Relaxed structures from a DFT study of GaEt3 adsorbed on bare Cu(100)

They can include metastable forms and reference structures, such as a clean host or a free molecule. Learned potentials proposed many of the starting structures, and made any amorphous part.

A slab (C6Cu64GaH15), relaxed in r2SCAN+rVV10 with the first 32 atoms held:
86
Lattice="10.07 0 0 0 10.07 0 0 0 26" pbc="T T F"
Cu 1.259 1.259 5
Cu 3.776 1.259 5
Cu 6.294 1.259 5
Cu 8.811 1.259 5
Cu 1.259 3.776 5
Cu 3.776 3.776 5
Cu 6.294 3.776 5
Cu 8.811 3.776 5
Cu 1.259 6.294 5
Cu 3.776 6.294 5
Cu 6.294 6.294 5
Cu 8.811 6.294 5
Cu 1.259 8.811 5
Cu 3.776 8.811 5
Cu 6.294 8.811 5
Cu 8.811 8.811 5
Cu 0 0 6.78
Cu 2.518 0 6.78
Cu 5.035 0 6.78
Cu 7.553 0 6.78
Cu 0 2.518 6.78
Cu 2.518 2.518 6.78
Cu 5.035 2.518 6.78
Cu 7.553 2.518 6.78
Cu 0 5.035 6.78
Cu 2.518 5.035 6.78
Cu 5.035 5.035 6.78
Cu 7.553 5.035 6.78
Cu 0 7.553 6.78
Cu 2.518 7.553 6.78
Cu 5.035 7.553 6.78
Cu 7.553 7.553 6.78
Cu 8.809 1.245 8.575
Cu 1.263 1.264 8.566
Cu 3.773 1.26 8.57
Cu 6.294 1.261 8.554
Cu 1.266 3.767 8.565
Cu 3.77 3.774 8.565
Cu 6.294 3.786 8.565
Cu 8.818 3.781 8.565
Cu 1.254 6.287 8.56
Cu 3.792 6.304 8.581
Cu 6.31 6.319 8.619
Cu 8.785 6.316 8.604
Cu 1.25 8.816 8.564
Cu 3.776 8.807 8.566
Cu 6.312 8.784 8.591
Cu 8.794 8.796 8.594
Cu 0.005 0.005 10.296
Cu 5.039 0.005 10.278
Cu 7.537 0.02 10.327
Cu 0 2.515 10.304
Cu 2.517 2.518 10.314
Cu 5.035 2.521 10.295
Cu 7.557 2.518 10.283
Cu 0.021 5.023 10.279
Cu 2.518 5.036 10.301
Cu 5.024 5.023 10.289
Cu 7.554 5.001 10.309
Cu 2.494 7.549 10.288
Cu 0.032 7.551 10.301
Cu 2.518 10.067 10.301
Cu 5.004 7.57 10.37
Cu 7.565 7.573 10.555
Ga 6.276 8.861 12.237
H 8.074 5.088 12.355
H 9.075 7.334 12.401
H 6.402 2.118 12.457
H 4.365 7.001 12.562
C 7.99 7.261 12.585
H 3.165 9.257 12.776
H 6.533 5.675 12.993
C 7.611 5.848 13.013
C 4.779 7.839 13.142
H 8.028 0.4 13.266
C 6.957 0.258 13.441
C 6.23 1.594 13.41
H 7.872 7.936 13.444
H 5.146 1.487 13.51
C 3.662 8.758 13.618
H 7.971 5.611 14.021
H 5.292 7.374 13.994
H 6.574 2.266 14.203
H 2.888 8.208 14.164
H 4.039 9.541 14.279
H 6.858 9.871 14.435

A slab (C6Cu64GaH15), relaxed in r2SCAN+rVV10 with the first 32 atoms held:
86
Lattice="10.07 0 0 0 10.07 0 0 0 26" pbc="T T F"
Cu 1.259 1.259 5
Cu 3.776 1.259 5
Cu 6.294 1.259 5
Cu 8.811 1.259 5
Cu 1.259 3.776 5
Cu 3.776 3.776 5
Cu 6.294 3.776 5
Cu 8.811 3.776 5
Cu 1.259 6.294 5
Cu 3.776 6.294 5
Cu 6.294 6.294 5
Cu 8.811 6.294 5
Cu 1.259 8.811 5
Cu 3.776 8.811 5
Cu 6.294 8.811 5
Cu 8.811 8.811 5
Cu 0 0 6.78
Cu 2.518 0 6.78
Cu 5.035 0 6.78
Cu 7.553 0 6.78
Cu 0 2.518 6.78
Cu 2.518 2.518 6.78
Cu 5.035 2.518 6.78
Cu 7.553 2.518 6.78
Cu 0 5.035 6.78
Cu 2.518 5.035 6.78
Cu 5.035 5.035 6.78
Cu 7.553 5.035 6.78
Cu 0 7.553 6.78
Cu 2.518 7.553 6.78
Cu 5.035 7.553 6.78
Cu 7.553 7.553 6.78
Cu 1.262 1.259 8.558
Cu 3.779 1.258 8.56
Cu 6.321 1.258 8.622
Cu 8.783 1.261 8.604
Cu 1.251 3.773 8.575
Cu 3.776 3.785 8.564
Cu 6.307 3.755 8.591
Cu 8.802 3.761 8.587
Cu 1.268 6.291 8.566
Cu 3.768 6.295 8.566
Cu 6.28 6.297 8.555
Cu 8.821 6.294 8.555
Cu 1.258 8.813 8.574
Cu 3.777 8.806 8.569
Cu 6.308 8.836 8.591
Cu 8.806 8.822 8.577
Cu 0.017 0.012 10.303
Cu 2.525 0.005 10.304
Cu 5.013 0.005 10.302
Cu 0.017 2.497 10.318
Cu 2.52 2.521 10.296
Cu 4.998 2.516 10.295
Cu 0.003 5.037 10.294
Cu 2.518 5.033 10.312
Cu 5.03 5.043 10.291
Cu 7.55 5.076 10.274
Cu 0.004 7.546 10.288
Cu 5.03 7.55 10.294
Cu 7.55 7.518 10.277
Cu 2.519 7.551 10.309
Cu 7.578 10.049 10.445
Cu 7.558 2.544 10.456
H 7.403 8.851 12.029
H 6.708 3.283 12.149
Ga 8.744 1.285 12.3
H 1.804 0.204 12.524
H 8.963 4.545 12.586
C 7.531 2.907 12.792
C 7.688 9.621 12.787
H 5.693 0.37 13.094
H 0.795 2.352 13.302
C 8.316 4.089 13.348
H 8.478 9.102 13.341
C 1.256 0.245 13.479
C 0.277 1.408 13.496
H 6.974 2.396 13.585
H 0.764 9.346 13.594
C 6.459 9.886 13.648
H 7.655 4.879 13.717
H 6.001 8.953 13.989
H 8.967 3.786 14.171
H 2.011 0.329 14.267
H 6.707 0.402 14.537
H 9.892 1.504 14.492

A slab (C6Cu64GaH15), relaxed in r2SCAN+rVV10 with the first 32 atoms held:
86
Lattice="10.07 0 0 0 10.07 0 0 0 26" pbc="T T F"
Cu 1.259 1.259 5
Cu 3.776 1.259 5
Cu 6.294 1.259 5
Cu 8.811 1.259 5
Cu 1.259 3.776 5
Cu 3.776 3.776 5
Cu 6.294 3.776 5
Cu 8.811 3.776 5
Cu 1.259 6.294 5
Cu 3.776 6.294 5
Cu 6.294 6.294 5
Cu 8.811 6.294 5
Cu 1.259 8.811 5
Cu 3.776 8.811 5
Cu 6.294 8.811 5
Cu 8.811 8.811 5
Cu 0 0 6.78
Cu 2.518 0 6.78
Cu 5.035 0 6.78
Cu 7.553 0 6.78
Cu 0 2.518 6.78
Cu 2.518 2.518 6.78
Cu 5.035 2.518 6.78
Cu 7.553 2.518 6.78
Cu 0 5.035 6.78
Cu 2.518 5.035 6.78
Cu 5.035 5.035 6.78
Cu 7.553 5.035 6.78
Cu 0 7.553 6.78
Cu 2.518 7.553 6.78
Cu 5.035 7.553 6.78
Cu 7.553 7.553 6.78
Cu 6.306 1.246 8.582
Cu 8.798 1.235 8.592
Cu 1.261 1.264 8.569
Cu 3.78 1.257 8.574
Cu 1.268 3.776 8.565
Cu 3.769 3.777 8.568
Cu 6.284 3.778 8.554
Cu 8.826 3.776 8.554
Cu 1.256 6.285 8.563
Cu 3.781 6.296 8.573
Cu 6.301 6.309 8.586
Cu 8.795 6.318 8.592
Cu 1.255 8.812 8.561
Cu 3.772 8.812 8.557
Cu 6.324 8.809 8.603
Cu 8.782 8.811 8.622
Cu 0.006 2.523 10.292
Cu 2.518 2.52 10.31
Cu 5.035 2.521 10.29
Cu 7.555 2.553 10.274
Cu 0.006 5.029 10.291
Cu 2.518 5.036 10.312
Cu 5.033 5.034 10.294
Cu 7.557 4.996 10.273
Cu 2.507 7.546 10.293
Cu 0.027 7.556 10.295
Cu 5.007 7.573 10.313
Cu 0.029 10.067 10.295
Cu 2.515 10.066 10.306
Cu 5.028 10.058 10.3
Cu 7.536 0.024 10.46
Cu 7.528 7.527 10.462
H 8.347 0.736 12.172
H 8.274 6.741 12.15
Ga 6.312 8.82 12.302
H 3.045 9.625 12.444
H 5.962 5.58 12.615
H 6.171 2.049 12.673
C 7.536 0.354 12.829
C 7.47 7.15 12.8
H 3.974 0.741 13.354
C 6.784 1.536 13.426
C 6.652 5.993 13.363
H 4.303 7.745 13.45
C 3.608 9.784 13.381
C 4.719 8.754 13.519
H 8.054 7.641 13.587
H 8.105 9.888 13.598
H 7.289 5.168 13.697
H 7.467 2.282 13.844
H 6.11 1.217 14.224
H 6.044 6.311 14.212
H 2.876 9.709 14.191
H 5.181 8.829 14.513

A slab (C6Cu64GaH15), relaxed in r2SCAN+rVV10 with the first 32 atoms held:
86
Lattice="10.07 0 0 0 10.07 0 0 0 26" pbc="T T F"
Cu 1.259 1.259 5
Cu 3.776 1.259 5
Cu 6.294 1.259 5
Cu 8.811 1.259 5
Cu 1.259 3.776 5
Cu 3.776 3.776 5
Cu 6.294 3.776 5
Cu 8.811 3.776 5
Cu 1.259 6.294 5
Cu 3.776 6.294 5
Cu 6.294 6.294 5
Cu 8.811 6.294 5
Cu 1.259 8.811 5
Cu 3.776 8.811 5
Cu 6.294 8.811 5
Cu 8.811 8.811 5
Cu 0 0 6.78
Cu 2.518 0 6.78
Cu 5.035 0 6.78
Cu 7.553 0 6.78
Cu 0 2.518 6.78
Cu 2.518 2.518 6.78
Cu 5.035 2.518 6.78
Cu 7.553 2.518 6.78
Cu 0 5.035 6.78
Cu 2.518 5.035 6.78
Cu 5.035 5.035 6.78
Cu 7.553 5.035 6.78
Cu 0 7.553 6.78
Cu 2.518 7.553 6.78
Cu 5.035 7.553 6.78
Cu 7.553 7.553 6.78
Cu 1.251 1.263 8.566
Cu 3.766 1.252 8.558
Cu 6.301 1.252 8.559
Cu 8.82 1.261 8.566
Cu 1.257 3.77 8.565
Cu 3.781 3.796 8.581
Cu 6.29 3.782 8.569
Cu 8.813 3.776 8.569
Cu 1.265 6.293 8.561
Cu 3.8 6.304 8.614
Cu 6.266 6.308 8.599
Cu 8.817 6.296 8.555
Cu 1.262 8.818 8.563
Cu 3.801 8.785 8.607
Cu 6.278 8.792 8.603
Cu 8.805 8.807 8.574
Cu 2.507 0.007 10.288
Cu 5.036 0.037 10.296
Cu 7.569 0.004 10.288
Cu -0.001 2.518 10.312
Cu 2.515 2.516 10.296
Cu 5.026 2.496 10.268
Cu 7.551 2.516 10.293
Cu 0.004 5.038 10.298
Cu 2.499 5.035 10.296
Cu 7.569 5.046 10.283
Cu 7.577 7.537 10.323
Cu 0.008 7.553 10.298
Cu 2.482 7.553 10.3
Cu 0.003 10.068 10.308
Cu 5.048 5.002 10.382
Cu 5.036 7.559 10.54
Ga 6.274 6.276 12.246
H 4.544 4.183 12.417
H 3.754 7.965 12.412
H 5.014 10.061 12.386
H 6.851 3.104 12.561
C 4.82 7.902 12.68
C 5.357 4.622 13.02
H 8.333 7.689 12.992
H 6.463 9.306 13.046
C 5.37 9.267 13.068
H 8.588 5.977 13.232
C 6.343 3.538 13.435
C 7.855 6.779 13.369
H 4.783 7.26 13.572
H 4.843 5.04 13.895
H 5.849 2.712 13.956
H 7.127 3.927 14.089
H 5.04 9.574 14.067
C 7.473 6.929 14.841
H 6.786 7.764 14.999
H 6.986 6.03 15.227
H 8.352 7.114 15.466

A slab (C6Cu64GaH15), relaxed in rev-vdW-DF2 with the first 32 atoms held:
86
Lattice="10.204 0 0 0 10.204 0 0 0 26.3458" pbc="T T F"
Cu 1.276 1.276 5.066
Cu 3.826 1.276 5.066
Cu 6.378 1.276 5.066
Cu 8.928 1.276 5.066
Cu 1.276 3.826 5.066
Cu 3.826 3.826 5.066
Cu 6.378 3.826 5.066
Cu 8.928 3.826 5.066
Cu 1.276 6.378 5.066
Cu 3.826 6.378 5.066
Cu 6.378 6.378 5.066
Cu 8.928 6.378 5.066
Cu 1.276 8.928 5.066
Cu 3.826 8.928 5.066
Cu 6.378 8.928 5.066
Cu 8.928 8.928 5.066
Cu 0 0 6.87
Cu 2.551 0 6.87
Cu 5.102 0 6.87
Cu 7.653 0 6.87
Cu 0 2.551 6.87
Cu 2.551 2.551 6.87
Cu 5.102 2.551 6.87
Cu 7.653 2.551 6.87
Cu 0 5.102 6.87
Cu 2.551 5.102 6.87
Cu 5.102 5.102 6.87
Cu 7.653 5.102 6.87
Cu 0 7.653 6.87
Cu 2.551 7.653 6.87
Cu 5.102 7.653 6.87
Cu 7.653 7.653 6.87
Cu 1.28 1.28 8.677
Cu 3.823 1.278 8.678
Cu 6.377 1.276 8.665
Cu 8.926 1.259 8.685
Cu 1.284 3.818 8.676
Cu 3.82 3.826 8.677
Cu 6.374 3.836 8.671
Cu 8.937 3.829 8.672
Cu 1.272 6.371 8.672
Cu 3.841 6.386 8.687
Cu 6.398 6.405 8.724
Cu 8.903 6.402 8.715
Cu 1.267 8.933 8.675
Cu 3.825 8.928 8.671
Cu 6.401 8.903 8.697
Cu 8.908 8.909 8.71
Cu 0.006 0.003 10.431
Cu 5.103 0.005 10.416
Cu 10.203 2.547 10.438
Cu 2.551 2.55 10.449
Cu 5.102 2.557 10.427
Cu 7.655 2.553 10.41
Cu 0.018 5.089 10.413
Cu 2.552 5.104 10.44
Cu 5.094 5.101 10.425
Cu 7.655 5.065 10.426
Cu 0.032 7.65 10.431
Cu 2.538 7.65 10.423
Cu 2.552 10.201 10.436
Cu 7.637 0.016 10.46
Cu 5.079 7.678 10.476
Cu 7.649 7.664 10.727
Ga 6.351 9.031 12.424
H 9.202 7.343 12.543
H 8.034 5.139 12.55
H 6.47 2.138 12.654
C 8.109 7.325 12.74
H 4.499 7.186 12.914
H 3.224 9.415 12.978
H 8.273 0.431 13.214
C 7.671 5.946 13.225
H 6.578 5.842 13.287
C 7.231 0.289 13.545
C 4.885 8.069 13.454
C 6.502 1.625 13.637
H 8.02 8.051 13.57
C 3.741 8.996 13.861
H 5.457 1.514 13.966
H 8.091 5.71 14.22
H 7.002 2.316 14.338
H 5.416 7.683 14.343
H 2.98 8.464 14.456
H 4.096 9.847 14.462
H 7.274 10.012 14.54

A slab (C6Cu64GaH15), relaxed in vdW-DF2 with the first 32 atoms held:
86
Lattice="10.6168 0 0 0 10.6168 0 0 0 27.4118" pbc="T T F"
Cu 1.327 1.327 5.271
Cu 3.981 1.327 5.271
Cu 6.636 1.327 5.271
Cu 9.289 1.327 5.271
Cu 1.327 3.981 5.271
Cu 3.981 3.981 5.271
Cu 6.636 3.981 5.271
Cu 9.289 3.981 5.271
Cu 1.327 6.636 5.271
Cu 3.981 6.636 5.271
Cu 6.636 6.636 5.271
Cu 9.289 6.636 5.271
Cu 1.327 9.289 5.271
Cu 3.981 9.289 5.271
Cu 6.636 9.289 5.271
Cu 9.289 9.289 5.271
Cu 0 0 7.148
Cu 2.655 0 7.148
Cu 5.308 0 7.148
Cu 7.963 0 7.148
Cu 0 2.655 7.148
Cu 2.655 2.655 7.148
Cu 5.308 2.655 7.148
Cu 7.963 2.655 7.148
Cu 0 5.308 7.148
Cu 2.655 5.308 7.148
Cu 5.308 5.308 7.148
Cu 7.963 5.308 7.148
Cu 0 7.963 7.148
Cu 2.655 7.963 7.148
Cu 5.308 7.963 7.148
Cu 7.963 7.963 7.148
Cu 1.333 1.332 9.022
Cu 3.979 1.34 9.029
Cu 6.633 1.316 8.982
Cu 9.291 1.312 9.029
Cu 1.333 3.981 9.023
Cu 3.979 3.974 9.03
Cu 6.631 3.993 9.015
Cu 9.282 3.969 9.037
Cu 1.321 6.633 9.028
Cu 3.982 6.637 9.024
Cu 1.319 9.286 9.024
Cu 3.997 9.311 9.036
Cu 6.661 6.662 9.051
Cu 9.271 6.656 9.05
Cu 6.664 9.266 9.055
Cu 9.261 9.27 9.064
Cu 0.01 0.004 10.838
Cu 2.652 0.002 10.841
Cu 5.335 0.035 10.845
Cu 7.926 2.624 10.841
Cu 0.005 2.651 10.842
Cu 0.009 5.295 10.838
Cu 5.3 5.313 10.834
Cu 7.962 5.275 10.83
Cu 0.029 7.96 10.841
Cu 2.651 7.965 10.849
Cu 5.274 7.972 10.825
Cu 7.953 0.015 10.895
Cu 2.654 2.658 10.854
Cu 5.313 2.686 10.889
Cu 2.653 5.311 10.855
Cu 7.965 7.938 11.163
Ga 6.675 1.507 12.912
C 8.042 7.919 13.211
H 7.911 4.497 13.523
H 8.829 7.207 13.469
H 8.39 8.919 13.482
H 4.619 10.514 13.504
H 5.919 8.273 13.648
H 9.091 2.264 13.713
H 6.372 6.569 13.661
H 3.707 2.23 13.926
C 6.718 7.575 13.91
C 5.199 0.628 14.071
C 8.096 2.402 14.139
C 7.822 3.891 14.431
C 4.275 1.696 14.694
H 5.756 0.086 14.843
H 6.817 4.054 14.833
H 6.838 7.618 15.002
H 8.036 1.805 15.056
H 8.537 4.29 15.159
H 4.837 2.439 15.267
H 3.55 1.238 15.376
